Simulation summary

Crystal & Space group & Method & Density [g/cm³] \\
\hline
Mn2VSbO6 & R-3 & r2SCAN+U & 5.32 \\